r²SCAN with a full core hole predicts that an O atom (neighbours Ga at 1.87 Å (which has 4 O), Ga at 2.09 Å (5 O), Zn at 2.15 Å (4 O), Zn at 2.29 Å (5 O), In at 2.32 Å (6 O)) in amorphous phase of InGaZnO$_4$ (270 K/ps quench) (defect-free, quenched sample 4, rearranged to a lower form, 1 eV broadening, energy scale calibrated to ZnO's measured peak) (remark: not checked against measurements; a learned potential made the glass) has an O K-edge XAS peak cross-section (1st of 2 peaks) of 1.42 Mb and an O K-edge XAS peak cross-section (peak 2 of 2) of 0.91 Mb.